Compound  Symmetry  System  Theory  Remark  Result
ZnS  P3m1, #156  N<sub>S</sub>, Wyckoff site 1b, x = 1/3, y = 2/3, z = 0.84  r2SCAN with HSE06 band edges  further charges may be stable  transition level above valence band (+1/-1) 0.17 eV; transition level below conduction band (+1/-1) 3.21 eV
La<sub>3</sub>Mn<sub>4</sub>Sn<sub>4</sub>  Immm, #71  neutral v<sub>Sn</sub>, Wyckoff site 4h, x = 0, y = 0.2, z = 0.5, tin-rich growth  r²SCAN  -  formation energy 2.92 eV
NaPTeO<sub>5</sub>(10-1) slab  P-1, #2  outermost layer Na, subsurface O, from the bulk band edges  r²SCAN  -  electron affinity 1.57 eV
SiP<sub>2</sub>O<sub>7</sub>  P6<sub>3</sub>/m, #176  v<sub>Si</sub>  HSE06  -  transition level above valence band (-3/-4) 4.41 eV; transition level below conduction band (-3/-4) 3.78 eV